Calculated properties

Crystal  Case  Theory  Remark  Result
P21/m AuAl(010) with one adsorbed Cl atom per cell  160 Å² surface cell, cell with β = 92°  PBEsol with spin–orbit coupling + Boltzmann transport  the same calculation in r2SCAN missed its lab check on pure metals; a wider cell would probably scatter more  diffuseness 1 - p of electron scattering (share of drift momentum lost, 0 if specular) 0.286; added resistivity times thickness per surface of a thick film (averaged over current directions) 6.00 μΩ cm nm; added resistivity times thickness per surface of a thick film (current along [100]) 8.16 μΩ cm nm; added resistivity times thickness per surface of a thick film (current perpendicular to [100]) 3.83 μΩ cm nm; diffuse-scattering cross-section per defect 10.1 Å²; rise in resistivity times thickness over the clean surface's, scaled to one defect per nm² 2.11 μΩ cm nm
Si-terminated fluorite NiSi2(111) roughened by 0.5 monolayer of its own atoms on random lattice sites  mean of 2 samples, cut with its top layer 0.78 Å above the next (Ni) layer, 151 Å² surface cell  LAK + Boltzmann transport  the same calculation in r2SCAN missed its lab check on pure metals  diffuseness 1 - p of electron scattering (share of drift momentum lost, 0 if specular) 0.731; added resistivity times thickness per surface of a thick film 22.90 μΩ cm nm
fcc Rh(111) under a thin melt-quenched Al2O3 layer  layer of 50 atoms per nm², mean of 2 samples, 100 Å² surface cell  LAK + Boltzmann transport  the same calculation in r2SCAN missed its lab check; a learned potential made the layer  diffuseness 1 - p of electron scattering (share of drift momentum lost, 0 if specular) 0.845; added resistivity times thickness per surface of a thick film 4.37 μΩ cm nm
Ta adatom on hcp Ru(10-10), one per simulation cell  cut with its top layer 0.78 Å above the next, 92 Å² surface cell  PBEsol + Boltzmann transport  the same calculation in r2SCAN missed its lab check  diffuseness 1 - p of electron scattering (share of drift momentum lost, 0 if specular) 0.713; added resistivity times thickness per surface of a thick film (averaged over current directions) 4.84 μΩ cm nm; added resistivity times thickness per surface of a thick film (current along [1-210]) 6.16 μΩ cm nm; added resistivity times thickness per surface of a thick film (current along [0001]) 3.51 μΩ cm nm; diffuse-scattering cross-section per defect 24.8 Å²; rise in resistivity times thickness over the clean surface's, scaled to one defect per nm² 1.68 μΩ cm nm
fcc Ir(111) with an ordered adlayer of one H atom per primitive surface cell  primitive surface cell  r²SCAN + Boltzmann transport  this method missed its lab check; the layer's order was imposed; the layer has no moiré or disorder to scatter from  diffuseness 1 - p of electron scattering (share of drift momentum lost, 0 if specular) 0.452; added resistivity times thickness per surface of a thick film 2.65 μΩ cm nm
fcc Cu(111) with one adsorbed F atom per cell  89 Å² surface cell  LAK + Boltzmann transport  the same calculation in r2SCAN missed its lab check  diffuseness 1 - p of electron scattering (share of drift momentum lost, 0 if specular) 0.316; added resistivity times thickness per surface of a thick film 3.71 μΩ cm nm; diffuse-scattering cross-section per defect 10.0 Å²; rise in resistivity times thickness over the clean surface's, scaled to one defect per nm² 1.17 μΩ cm nm
Al-terminated NiAl(100) surface, CsCl structure type, atomically flat and clean  primitive surface cell  PBEsol + Boltzmann transport  the same calculation in r2SCAN missed its lab check on pure metals  diffuseness 1 - p of electron scattering (share of drift momentum lost, 0 if specular) 0.023; added resistivity times thickness per surface of a thick film 0.27 μΩ cm nm; diffuseness 1 - p of electron scattering (share of drift momentum lost, 0 if specular) (before relaxation) 0.028; added resistivity times thickness per surface of a thick film (if it were fully diffuse) 11.46 μΩ cm nm
bcc W(100) with a single C adatom per supercell  161 Å² surface cell  LAK + Boltzmann transport  the same calculation in r2SCAN missed its lab check; the bare face reconstructs in this cell  diffuseness 1 - p of electron scattering (share of drift momentum lost, 0 if specular) 0.652; added resistivity times thickness per surface of a thick film 14.96 μΩ cm nm; diffuse-scattering cross-section per defect 46.6 Å²; rise in resistivity times thickness over the clean surface's, scaled to one defect per nm² 10.69 μΩ cm nm